DFT results

Compound & Symmetry & Case & Functional & Remark & Result \\
\hline
ordered Hg0.375Zn0.625S0.75Se0.25 & P3m1, no. 156 & -0.8% biaxial strain in the (0001) plane & DFT (r2SCAN) & doubtful: the cell may not be fully relaxed & min. Se–1NN distance 2.435 Å; maximum distance from Se to its first-shell neighbors 2.623 Å \\
KBiN2 & Fd-3m & - & DFT (PBEsol) & - & optical reflectivity at a wavelength of 589 nm 9.967 %; refractive index at 589 nm 1.510; imaginary refractive index (589 nm) 0.639; refractive index at 193 nm 1.619; imaginary refractive index (193 nm) 1.014 \\
Pd4Ag5 & Immm & +3% biaxial strain in the (100) plane, other dimensions held & EAM (force field) & - & elastic strain energy 22.60 meV/atom; average in-plane normal stress (+ tensile, − compressive) 6.887 GPa \\
Na2BiSbO4 & C2 & - & DFT (r2SCAN) & - & lowest optical phonon frequency at Γ (imaginary shown as negative) 67.56 cm^-1; average electronic part of the relative permittivity 4.439; directionally averaged long-wavelength refractive index 2.107 \\